Within r²SCAN+D3(BJ), Ga incorporated on the Zn sublattice (Ga$_\text{Zn}$) in calcium zinc oxide Ca$_5$ZnO$_6$ (space group C2/m) (1 out of 4) is found to have a cell spin magnetic moment of 1 μB and a largest local spin magnetic moment μ$_{spin}$ of 0.334 μB.